Computed values

C₆H₁₆Ga₂Cl₄N₂ (space group No. 2)
functional: r2SCAN+D3(BJ)
atomic volume: 11 Å³ per atom

AlIn₂N₂P (space group No. 44)
functional: r2SCAN
atomic volume: 17 Å³ per atom

H₄Hg₂N₂BrCl (space group No. 25), -1.2% biaxial strain parallel to (001)
functional: r2SCAN
atomic volume: 16 Å³ per atom

In₂Bi₃Sb (space group No. 187), uniaxial strain ∥ [0001]: -3%
functional: PBEsol
remark: doubtful: the k-mesh, or the interpolation on it, may be too coarse
atomic volume: 28 Å³ per atom